Calculated properties

## Br2ClLi7O2 [I4/mmm, tetragonal]
r²SCAN results
magnetic moment: 0.00 Bohr magnetons per atom

## Al3Ca3N5 [P-1, triclinic], (10-1) face
r²SCAN results
E_vac − E_VBM: 3.34 eV

## ordered TiGe0.25Si1.75 [P-1, triclinic], (223) face
r²SCAN results
E_vac − EF: 4.48 eV

## AgAl3Ca3Ge2 [P-62m, hexagonal]
r²SCAN+rVV10 results
average volume per atom: 20.8 Å³ per atom

## CuPt-ordered In0.5Ga0.5P, (11-20) face
r²SCAN results
E_vac − E_VBM: 5.42 eV

## IrNi2V [P4/mmm, tetragonal]
r²SCAN results
B0: 268 GPa

## Os3PtAl4 [P4/mmm]
r²SCAN results
heat of formation: -0.63 eV atom⁻¹

## Cu2GeS2Te2Zn [Pmn21, orthorhombic]
HSEsol results
calculated band-gap energy: 1.51 eV

## ordered InTe0.5Se0.5 [Pm, monoclinic]
r²SCAN results
magnetic moment: 0.00 Bohr magnetons per atom

## Cu2MgSnS4 [I-42m], gap: HSE06, wavelength: 589, thickness: 500
r²SCAN results
calculated Kane energy at the minimum direct band gap: 1.59 eV

## TiCo4Al3 [I4/mmm]
r²SCAN results
√⟨v_F²⟩: 5.21 10⁵ m/s
plasma energy along the a direction: 4.74 eV
ωp,b: 4.74 eV
c-axis plasma energy ħω_p: 0.77 eV

## CaRh3B2 [P6/mmm], (20-21) surface
the study of adsorption in HSE06+D4 (starting from r²SCAN's structures) results
adsorption energy E_ads of CO calculated using HSE06 with the D4 dispersion correction: -2.18 eV

## NaNdMnWO6 [P21]
r²SCAN+U results
remark: 4f moments left out
magnetic moment: 0.00 Bohr magnetons per atom

## zircon-type ScVO4 [I41/amd]
r²SCAN results
particle elongation (Gibbs–Wulff construction): 1.28
Wulff shape flatness: 1
Wulff area fraction of the main facet family: 46 %
average surface energy of the equilibrium crystal shape: 0.75 J m-2
formation energy E_f of 5 nm NPs: -3.065 eV atom⁻¹
sphericity (Wulff construction): 0.895

## Ba15MoP48 [P1, triclinic]
r²SCANh results
remark: the magnetic order is undecided
maximum magnetic moment on an individual atom: 1.28 μB
spontaneous magnetization: 0.01 T

## N3Sc4Sn [P63/mmc, hexagonal], (0001) face
r²SCAN results
remark: on the Sc side of (0001), nearest to Sc
DFT-r2SCAN reaction barrier for H2 dissociation starting from the free molecule and clean surface: 0.15 eV
r²SCAN transition state energy for dissociative chemisorption of H2: 0.15 eV

## InO3Si [P1, triclinic], non-spin-polarized
r²SCAN results
mass per unit volume: 4.99 g cm⁻³
E_coh per atom: 5.40 eV atom⁻¹

## tetragonal PbTiO3 [P4mm]
r²SCAN results
B0: 73 GPa
observed: bulk modulus = 81.56 GPa

## LiCa4Ga [F-43m], (110) surface
r²SCAN results
surface formation energy: 0.60 J m-2

## AlLu3Ni8 [P63/mmc, hexagonal], (10-10) face, non-spin-polarized
r²SCAN results
E_vac − EF: 3.63 eV

## F4Si [I-43m, cubic]
GW (G0W0@r²SCAN) results
calculated band-gap energy: 13.96 eV

## Ga5LaNi2 [Immm, orthorhombic], (121) face, non-spin-polarized
r²SCAN results
surface formation energy: 1.22 J m-2

## Cu2SeSnTe3Zn [Cm, monoclinic], (021) face
r²SCAN results
surface formation energy: 0.36 J m-2

## Dy2Au3Ga5 [Cmc21], neutral Ga vacancy
r²SCAN results
remark: 4f moments left out
change in total cell magnetization due to one vacancy: 0.00 μB